Simulation summary

When zinc-blende BP (space group F-43m) (species: P) is calculated with r2SCAN, the energy to give off solid P is 0.71 eV per P atom and the mass that the first step gives off as P is 61.8 %.